DFT results

Nb₂C [P-3m1], (10-10) biaxial strain, ε = +0.75% by PBEsol+DMFT => maximum dynamically screened moment of a d shell in the paramagnetic state 0.000 μ_B, maximum short-time (τ = 0) d-shell moment 1.683 μ_B, quasiparticle mass enhancement 1.081
A15 Nb₃Si [Pm-3n], (111) biaxial strain, ε = +1.2% by PBEsol+DMFT => maximum dynamically screened moment of a d shell in the paramagnetic state 0.159 μ_B, maximum short-time (τ = 0) d-shell moment 1.729 μ_B, quasiparticle mass enhancement 1.119
NiGe [P2₁3] by PBEsol+DMFT => maximum dynamically screened moment of a d shell in the paramagnetic state 0.035 μ_B, maximum short-time (τ = 0) d-shell moment 0.974 μ_B, quasiparticle mass enhancement 1.188
FeBi₂PbO₆ [R3], R3-ordered, unlike-pair fraction 100% by PBEsol+DMFT => maximum dynamically screened moment of a d shell in the paramagnetic state 4.599 μ_B, maximum short-time (τ = 0) d-shell moment 4.644 μ_B
PdRu5Ge3 [Amm2], on the lattice of PdPt5Ge3 by PBEsol+DMFT => maximum dynamically screened moment of a d shell in the paramagnetic state 0.516 μ_B, maximum short-time (τ = 0) d-shell moment 1.635 μ_B, quasiparticle mass enhancement 1.450
Hf4NbWN6 [Amm2] by PBEsol+DMFT => maximum dynamically screened moment of a d shell in the paramagnetic state 0.149 μ_B, maximum short-time (τ = 0) d-shell moment 1.576 μ_B, quasiparticle mass enhancement 1.043
MnFeCo₃PtNi₂ [P2/m], (001) biaxial strain, ε = +1.2% by PBEsol+DMFT => maximum dynamically screened moment of a d shell in the paramagnetic state 3.294 μ_B, maximum short-time (τ = 0) d-shell moment 3.519 μ_B
Nb₄TiC₃ [P6₃/mmc] by PBEsol+DMFT => maximum dynamically screened moment of a d shell in the paramagnetic state 0.362 μ_B, maximum short-time (τ = 0) d-shell moment 1.695 μ_B, quasiparticle mass enhancement 1.180
Ni3Sn-type Mn₃Sn, 2 GPa by PBEsol+DMFT => maximum dynamically screened moment of a d shell in the paramagnetic state 3.375 μ_B, maximum short-time (τ = 0) d-shell moment 3.562 μ_B
IrCo₃Ni [Imm2] by PBEsol+DMFT => maximum dynamically screened moment of a d shell in the paramagnetic state 0.848 μ_B, maximum short-time (τ = 0) d-shell moment 1.631 μ_B, quasiparticle mass enhancement 1.976
Mo₂Ag₃Co₃ [Amm2] by PBEsol+DMFT => maximum dynamically screened moment of a d shell in the paramagnetic state 0.378 μ_B, maximum short-time (τ = 0) d-shell moment 1.879 μ_B, quasiparticle mass enhancement 1.440
Fe₆SnSi [P4/mmm], [110] axis strained uniaxially by +2.4% by PBEsol+DMFT => maximum dynamically screened moment of a d shell in the paramagnetic state 2.419 μ_B, maximum short-time (τ = 0) d-shell moment 2.650 μ_B
LaPtPdIn [P63mc] by PBEsol+DMFT => maximum dynamically screened moment of a d shell in the paramagnetic state 0.008 μ_B, maximum short-time (τ = 0) d-shell moment 0.710 μ_B, quasiparticle mass enhancement 1.004
Co₃CuAl₃ [R3m], [0001] axis strained uniaxially by +3% by PBEsol+DMFT => maximum dynamically screened moment of a d shell in the paramagnetic state 1.150 μ_B, maximum short-time (τ = 0) d-shell moment 1.721 μ_B, quasiparticle mass enhancement 2.601
PdPtNi₂Ge₂ [P4mm] by PBEsol+DMFT => maximum dynamically screened moment of a d shell in the paramagnetic state 0.019 μ_B, maximum short-time (τ = 0) d-shell moment 0.965 μ_B, quasiparticle mass enhancement 1.120
Sn₂TiTe₂Se₄ [C2/m], (001) biaxial strain, ε = -3% by PBEsol+DMFT => maximum dynamically screened moment of a d shell in the paramagnetic state 0.079 μ_B, maximum short-time (τ = 0) d-shell moment 1.453 μ_B, quasiparticle mass enhancement 1.045